Computed values

compound, symmetry, case, method, ionization energy [eV]
tetragonal CuSrTeF, "P4/nmm, #129", "(102) slab, CuF termination above Te, from the bulk band edges", HSE06, 4.27
Sr3BiN, Pm-3m, "(100) surface, ending in half a plane of Sr2N over SrBi, from the bulk band edges", HSE06, 2.17
MnC2O4·2H2O, C2/c, "(20-1) surface, ending in 2 H over O, from the bulk band edges", r2SCAN+U+rVV10, 5.08
tetragonal ordered Mg0.5Cd0.5S, "P-4m2, #115", "(112) slab, MgCdS2 termination above MgCdS2, from the bulk band edges", HSE06, 6.92